[r2SCAN+U+rVV10] TlBaCu2Cl6 (No. 15): Tl-6s N(EF) per eV per Tl atom = 0.006, Tl-6p N(EF) per eV per Tl atom = 0.005, Ba-5d N(EF) per eV per Ba atom = 0.005, Cu-3d N(EF) per eV per Cu atom = 0.30, Cl-3p N(EF) per eV per Cl atom = 0.070
[r2SCAN] Ca2La5Si2 (No. 64): Ca-3d N(EF) per eV per Ca atom = 0.41, La-5d N(EF) per eV per La atom = 0.96, La-4f N(EF) per eV per La atom = 0.080, Si-3p N(EF) per eV per Si atom = 0.18
[r2SCAN] PdPtSb (No. 129): Pd-4d N(EF) per eV per Pd atom = 0.41, Pt-5d N(EF) per eV per Pt atom = 0.65, Sb-5s N(EF) per eV per Sb atom = 0.099, Sb-5p N(EF) per eV per Sb atom = 0.68
[r2SCAN] TiAgIn2 (No. 123): Ti-3d N(EF) per eV per Ti atom = 0.85, Ag-4d N(EF) per eV per Ag atom = 0.041, In-5s N(EF) per eV per In atom = 0.017, In-5p N(EF) per eV per In atom = 0.16
[r2SCAN] La2Pt3AuSi4 (No. 115): La-5d N(EF) per eV per La atom = 0.63, La-4f N(EF) per eV per La atom = 0.098, Pt-5d N(EF) per eV per Pt atom = 0.23, Au-5d N(EF) per eV per Au atom = 0.13, Si-3p N(EF) per eV per Si atom = 0.34
[r2SCAN] Co2FeSe4 (No. 12): Co-3d N(EF) per eV per Co atom = 0.30, Fe-3d N(EF) per eV per Fe atom = 0.50, Se-4p N(EF) per eV per Se atom = 0.17
[r2SCAN+rVV10] Nb2CTeSe (No. 156): Nb-4d N(EF) per eV per Nb atom = 0.32, C-2p N(EF) per eV per C atom = 0.022, Te-5s N(EF) per eV per Te atom = 0.006, Te-5p N(EF) per eV per Te atom = 0.17, Se-4p N(EF) per eV per Se atom = 0.086
[r2SCAN] Zn11In3 (No. 71): Zn-3d N(EF) per eV per Zn atom = 0.008, In-5s N(EF) per eV per In atom = 0.096, In-5p N(EF) per eV per In atom = 0.44
[r2SCAN] EuAg2 (No. 74): Eu-5d N(EF) per eV per Eu atom = 0.54, Eu-4f N(EF) per eV per Eu atom = 0.27, Ag-4d N(EF) per eV per Ag atom = 0.027
[r2SCAN] Zn2In3 (No. 194): Zn-3d N(EF) per eV per Zn atom = 0.010, In-5s N(EF) per eV per In atom = 0.10, In-5p N(EF) per eV per In atom = 0.34
[r2SCAN] VIr3In2 (No. 123): V-3d N(EF) per eV per V atom = 1.16, Ir-5d N(EF) per eV per Ir atom = 0.46, In-5s N(EF) per eV per In atom = 0.028, In-5p N(EF) per eV per In atom = 0.14
[r2SCAN] Sr3Au6Sn5 (No. 59): Sr-4d N(EF) per eV per Sr atom = 0.39, Au-5d N(EF) per eV per Au atom = 0.094, Sn-5s N(EF) per eV per Sn atom = 0.043, Sn-5p N(EF) per eV per Sn atom = 0.49
[r2SCAN] ScTi2Co9 (No. 166): Sc-3d N(EF) per eV per Sc atom = 0.53, Ti-3d N(EF) per eV per Ti atom = 0.93, Co-3d N(EF) per eV per Co atom = 0.89
[r2SCAN] Y6As2TeS3 (No. 12): Y-4d N(EF) per eV per Y atom = 0.52, As-4s N(EF) per eV per As atom = 0.003, As-4p N(EF) per eV per As atom = 0.083, Te-5s N(EF) per eV per Te atom = 0.003, Te-5p N(EF) per eV per Te atom = 0.073, S-3p N(EF) per eV per S atom = 0.048
[r2SCAN] Hf5NiSn3 (No. 193): Hf-5d N(EF) per eV per Hf atom = 1.10, Ni-3d N(EF) per eV per Ni atom = 0.63, Sn-5s N(EF) per eV per Sn atom = 0.014, Sn-5p N(EF) per eV per Sn atom = 0.15
[r2SCAN+rVV10] SrHfBi2 (No. 166): Sr-4d N(EF) per eV per Sr atom = 0.13, Hf-5d N(EF) per eV per Hf atom = 0.32, Bi-6s N(EF) per eV per Bi atom = 0.002, Bi-6p N(EF) per eV per Bi atom = 0.11